Calculations on a Ga atom (bonded to 5 O; 3.81 Å from the defect) at interstitial H (charge +1; as a hydroxyl; nearest metals Zn at 2.5 Å, Zn at 2.5 Å, In at 2.6 Å, In at 2.8 Å and In at 3.1 Å) in am-InGaZnO$_4$ with DFT (r2SCAN) (remark: not checked against measurements; a learned potential made the glass; includes a lasting rearrangement of the glass; without the cell's charged background, about 0.2 eV higher per unit of positive charge; with the core hole its sign may differ) yield an initial-state ΔBE(Ga 1s) vs. the Ga mean in the defect-free film of 0.29 eV and a change in the atom's initial-state Ga 1s binding energy on introducing the defect of 0.19 eV.

With DFT (r2SCAN), we obtain for a Ga atom (bonded to 4 O; 2.78 Å from the defect) at interstitial H (charge +1; as a hydroxyl; nearest metals Ga at 2.4 Å, Ga at 2.5 Å, Ga at 2.8 Å, Ga at 3.3 Å and Ga at 3.3 Å) in am-Ga$_2$O$_3$ (remark: not checked against measurements; a learned potential made the glass; includes a lasting rearrangement of the glass; without the cell's charged background, about 0.2 eV higher per unit of positive charge; with the core hole its sign may differ) an initial-state ΔBE(Ga 1s) vs. the Ga mean in the defect-free film of 0.14 eV and a change in the atom's initial-state Ga 1s binding energy on introducing the defect of 0.15 eV.

With DFT (r2SCAN), we obtain for a Ga atom (bonded to 4 O; 3.18 Å from the defect) at an O vacancy holding one H (charge +1; as H on metal; the missing O was bonded to 2 In and 1 Ga; nearest metals Ga at 1.6 Å, In at 2.1 Å, In at 2.9 Å, In at 3.1 Å and Ga at 3.2 Å) in amorphous In-Ga-Zn oxide (In:Ga:Zn = 4:2:3) (remark: not checked against measurements; a learned potential made the glass; without the cell's charged background, about 0.2 eV higher per unit of positive charge; with the core hole its sign may differ) an initial-state ΔBE(Ga 1s) vs. the Ga mean in the defect-free film of -0.18 eV and a change in the atom's initial-state Ga 1s binding energy on introducing the defect of -0.06 eV.

With DFT (r2SCAN), we obtain for a Ga atom (bonded to 4 O; 2.90 Å from the defect) at interstitial H (charge -1; as H on metal; nearest metals In at 1.8 Å, Zn at 2.0 Å, In at 2.8 Å, Ga at 2.9 Å and Zn at 3.2 Å) in amorphous In-Ga-Zn oxide (In:Ga:Zn = 1:3:2) (remark: not checked against measurements; a learned potential made the glass; usually not the lowest form at this charge; without the cell's charged background, about 0.2 eV higher per unit of positive charge; with the core hole its sign may differ) an initial-state ΔBE(Ga 1s) vs. the Ga mean in the defect-free film of -0.10 eV and a change in the atom's initial-state Ga 1s binding energy on introducing the defect of -0.01 eV.